Calculated properties

Si₂O≡Si• centre near the interface of SiO2 on Si0.75Ge0.25(001) pseudomorphically strained to Si, 0.7 Å into the Si0.75Ge0.25 from interface 2, total charge +1, reaction: Si-H → bare Si + H in a nearby bond / HISS (remark: one path at one site in one model; the same calculation in HSE06 missed its lab check) / energy of the transition state relative to the neutral passivated site alone and a hole at the valence edge of Si0.75Ge0.25 2.60 eV / energy of the final state relative to the neutral passivated site alone and a hole at the valence edge of Si0.75Ge0.25 1.74 eV
Si dangling bond with two Ge back bonds and one O back bond near the interface between a HfO2/SiO2 stack and Si0.75Ge0.25(001) strained to the Si lattice constant, 0.4 Å into the Si0.75Ge0.25 from interface 4, the lower (001) face of Si0.75Ge0.25 against SiO2, total charge +1, reaction: Si-H → bare Si + H in a nearby bond / HISS (remark: one path at one site in one model; the same calculation in HSE06 missed its lab check) / energy of the transition state relative to the neutral passivated site alone and a hole at the valence edge of Si0.75Ge0.25 2.95 eV / energy of the final state relative to the neutral passivated site alone and a hole at the valence edge of Si0.75Ge0.25 1.82 eV